{"formula": "In-Ga-O in the amorphous phase (In:Ga at. ratio 2:1)", "case": "O atom (bonded to 2 In and 1 Ga at 1.87 to 2.20 Å), quenched structure 5, no defects", "xc": "r2SCAN with semicore states", "remark": "such values missed their lab check; a learned potential made the glass", "oxygen-17 quadrupolar coupling C_Q [MHz]": 4.16}
{"formula": "Ga-Zn-O in the amorphous phase (Ga:Zn at. ratio 2:1)", "case": "O atom (bonded to 2 Ga and 1 Zn; 2.91 Å from the defect) at an O vacancy holding one H (charge -1; as H on metal; the missing O was bonded to 2 Ga and 1 Zn; nearest metals Ga at 1.8 Å, Ga at 1.9 Å, Ga at 3.1 Å, Ga at 3.1 Å and Zn at 3.3 Å)", "xc": "r2SCAN", "remark": "such values missed their lab check; a learned potential made the glass; metals trap two of the electrons", "oxygen-17 quadrupolar coupling C_Q [MHz]": 2.95, "quadrupole asymmetry parameter η": 0.27}
{"formula": "In-Zn-O in the amorphous phase (In:Zn at. ratio 1:2)", "case": "O atom (bonded to 3 In and 1 Zn; 2.74 Å from the defect) at an O vacancy holding one H (charge -1; as H on metal; the missing O was bonded to 4 Zn; nearest metals Zn at 1.6 Å, Zn at 1.6 Å, Zn at 1.8 Å, Zn at 2.1 Å and Zn at 3.3 Å)", "xc": "HSE06 on r2SCAN geometries", "remark": "such values missed their lab check; a learned potential made the glass; it may ionize in a larger cell; metals trap two of the electrons, and in HSE06 such forms are almost never as stable as charge +1", "oxygen-17 quadrupolar coupling C_Q [MHz]": -2.36}
{"formula": "amorphous In-Zn oxide (In:Zn = 2:1)", "case": "O atom (bonded to 3 In and 1 Zn at 2.05 to 2.26 Å), defect-free, quenched sample 7", "xc": "r2SCAN with semicore states", "remark": "such values missed their lab check; a learned potential made the glass", "oxygen-17 quadrupolar coupling C_Q [MHz]": 3.52}
{"formula": "In-Ga-O in the amorphous phase (In:Ga at. ratio 1:5)", "case": "O atom (bonded to 2 In and 1 Ga; 2.92 Å from the defect) at an O vacancy holding one H (charge +1; as H on metal; the missing O was bonded to 1 In and 2 Ga; nearest metals Ga at 1.7 Å, Ga at 1.8 Å, In at 2.6 Å, Ga at 3.3 Å and In at 3.7 Å)", "xc": "LAK on r2SCAN geometries", "remark": "such values missed their lab check; a learned potential made the glass", "oxygen-17 quadrupolar coupling C_Q [MHz]": 4.52}
{"formula": "Ga-Zn-O in the amorphous phase (Ga:Zn at. ratio 1:1)", "case": "O atom (bonded to 2 Ga and 1 Zn; 1.99 Å from the defect) at an O vacancy (charge +2; the missing O was bonded to 2 Ga and 1 Zn; nearest metals Zn at 2.1 Å, Ga at 2.1 Å, Ga at 2.5 Å, Ga at 3.1 Å and Ga at 3.7 Å)", "xc": "r2SCAN", "remark": "such values missed their lab check; a learned potential made the glass; includes a lasting rearrangement of the glass", "oxygen-17 quadrupolar coupling C_Q [MHz]": -3.61, "quadrupole asymmetry parameter η": 0.87}